Simulation summary

Within DFT (PBE), LaYCr2O6 (space group R3) (at 2.5 GPa) is found to have a volume of 11.4 Å³/atom.
ZrSiC2 (space group P3m1) was studied in HSE06@PBE, where its calculated band gap equals 1.64 eV.